Calculated properties

Q: What does DFT (r2SCAN) give for Fe2PbAs2 (space group Pm)?
A: The magnetic moment is 0.00 μB/atom.

Task: estimate the r2SCAN+rVV10 result for YAgS2 (space group Pnma).
Answer: magnetic moment 0.00 μB/atom

Task: estimate the DFT (r2SCAN) result for SrLuPd2Ag (space group Pmmn).
Answer: magnetic moment 0.00 μB/atom

Task: estimate the r2SCAN+rVV10 result for Cs2PdH4 (space group P42/mnm).
Answer: magnetic moment 0.00 μB/atom

Q: What does r2SCAN+rVV10 give for TlPO4 (space group Cmcm)?
A: The magnetic moment is 0.00 μB/atom.

Task: estimate the DFT (r2SCAN) result for AuMo6S8 (space group R-3).
Answer: magnetic moment 0.00 μB/atom

Task: estimate the DFT (r2SCAN) result for PrScPt (space group I4/mmm) (remark: 4f moments left out).
Answer: magnetic moment 0.00 μB/atom

Task: estimate the DFT (r2SCAN) result for ThFe2SiP (space group P4/mmm).
Answer: magnetic moment 0.00 μB/atom